Computed values

HSE06 on r2SCAN geometries run on a-InGaZnO₄ (cooling rate 270 K/ps), O atom (bonded to 1 In and 2 Ga at 1.84 to 2.13 Å), defect-free, quenched sample 3 (remark: such values missed their lab check; a learned potential made the glass) finished: ¹⁷O QCC (C_Q) = 6.06 MHz